| formula | symmetry | case | method | remark | result |
|---|---|---|---|---|---|
| clean Rh(111) | - | band of the W-Cl stretch of Cl bonded to Rh and W (mixed with the Rh-Cl stretch of Cl bonded to Rh and W; one mode per cell) at the reacting site after the step WCl5 → WCl4* + Cl*, 1.0 nm² cell | GGA-PBEsol | such values missed their lab check in r2SCAN+rVV10; the product may have lower forms | harmonic wavenumber 307 cm-1 |
| hydroxylated α-Al2O3(0001) surface with 15.3 bridging OH groups per nm² | - | band of the antisymmetric deformation of CH3 bonded to N (mixed with the antisymmetric deformation of CH3 bonded to Si; 4 modes per cell) at the reacting site before the step O-H* + O-SiMe2(NMe2)* → (O)2SiMe2* + HNMe2 (earlier: SiMe2(NMe2)2 binds at O-H and loses NMe2 as HNMe2), 1.4 nm² cell | r2SCAN+rVV10 | such values missed their lab check in r2SCAN+rVV10 | harmonic wavenumber (intensity-weighted mean) 1492 cm-1; harmonic wavenumber with D in place of H 1073 cm-1 |
| clean Ru(0001) | - | band of the skeletal bend at C bonded to O and Ru (mixed with the skeletal bend at Ru bonded to C and 9 Ru; 2 modes per cell) at the reacting site before the step W(CO)5* → W(CO)4* + CO* (earlier: W(CO)6 dissociates at its bond to CO), 1.0 nm² cell | r2SCAN+rVV10 | such values missed their lab check in r2SCAN+rVV10 | harmonic wavenumber (intensity-weighted mean) 434 cm-1 |
| clean Mo(110) | - | band of the bend of CH bonded to two C and Mo (mixed with the C-C stretch of CH bonded to two C and Mo; the higher in wavenumber of 2 such; one mode per cell) at the reacting site before the step C5H5* + H* → CpH (earlier: CpH dissociates at a bond to H), 1.1 nm² cell | rev-vdW-DF2 | such values missed their lab check in r2SCAN+rVV10 | harmonic wavenumber 1318 cm-1 |
| low-cristobalite SiO2(101) (single-silanol coverage: 4.9 nm⁻²) | - | band of the bend of OH bonded to Si (mixed with the Si-O stretch of OH bonded to Si; motion of the slab's own bonds; 3 modes per cell) at the reacting site before the step O-H* + Si(nPr)(OMe)3 → O-Si(OMe)3* + C3H8, 1.6 nm² cell | GGA-PBEsol | such values missed their lab check in r2SCAN+rVV10 | harmonic wavenumber (intensity-weighted mean) 991 cm-1 |
| GaN | - | phosphorus incorporated on the nitrogen sublattice adjacent to phosphorus incorporated on the nitrogen sublattice, charge 0, Cs symmetry, local vibrational mode: the 2nd highest of 4, in a phonon gap | PBEsol at r2SCAN's lattice | its lab check passed, but had no case like this | harmonic wavenumber 470 cm-1 |
| Si(100)-(2×1)-H phase with all dimers doubly occupied as H–Si–Si–H | - | band of the Si-H stretch of SiH bonded to three Si (the 3rd highest in wavenumber of 3 such; one mode per cell) at the reacting site after the step Si-H* + Ir(acac)3 → Si-Ir(acac)2* + Hacac, 1.2 nm² cell | GGA-PBEsol | the product may have lower forms | harmonic wavenumber 2072 cm-1 |
| monoclinic ZrO2 | P21/c | Hf on Zr's site next to Si on Zr's site, charge -1, C1 symmetry, local vibrational mode: the 2nd highest of 2, mainly a stretch of O-Si | RPBE at r2SCAN's lattice | its lab check passed, but had no case like this; may lie within the host's longitudinal optical band | harmonic wavenumber 802 cm-1 |